DFT results

| formula | system | method | remark | ΔEB(Ga 2p) with respect to the pristine-film Ga average [eV] |
|---|---|---|---|---|
| low-density a-InGaZnO4 model with ρ = 5.53 g·cm⁻³ | Ga atom (with a share of the trapped electrons; neighbours O at 1.89, 1.89 and 1.91 Å; nearest metal In at 2.73 Å; 1.66 Å from the defect) at an O vacancy (charge 0; the missing O was bonded to 2 In and 1 Ga; nearest metals In at 1.5 Å, Ga at 1.7 Å, In at 2.5 Å, Zn at 3.2 Å and In at 3.5 Å) | HSE06 ΔSCF on r2SCAN geometries | not checked against measurements; a learned potential made the glass | -0.33 |